First-principles data

amorphous SiO2 with 4.1 OH per nm², bis(tert-butylimido)bis(dimethylamido)molybdenum adsorbed on a full inhibitor layer of butylphosphonic acid (bound by BuPO3H2 + OH* → PC4H10O3* + H2O; 3.4 per nm²), less one molecule per cell,, 1.45 nm² cell, gas at 10 Pa by transition-state theory on ωB97M-V//r2SCAN+rVV10 (remark: not checked against measurements; one patch of a glass that a learned potential made; the slab has a lower form; with estimated vibrations) => log10 of the equilibrium fractional coverage by the intact molecule at 250 °C, ignoring reactions -5.0